Computed values

We ran SOGGA on Tl3InH4S4 (No. 1) (remark: doubtful: it includes the strain energy of another functional's geometry) and found that its mixing energy relative to InHS and TlHS in the P-1 structure is -5.650 meV per atom.